| Formula | System | Method | Remark | Maximum coverage before sites run out or added molecules gain over 0.6 eV less than the first [molecules per nm²] |
|---|---|---|---|---|
| amorphous SiO2 with 4.1 OH per nm² | inhibitor layer of (3-aminopropyl)triethoxysilane (bound by APTES + H* → SiC7H18NO2* + C2H6O), 1.45 nm² cell | r²SCAN+rVV10 | this method missed its lab check on layers' densities and losses; one patch of a glass that a learned potential made; the slab has a lower form | 1.4 |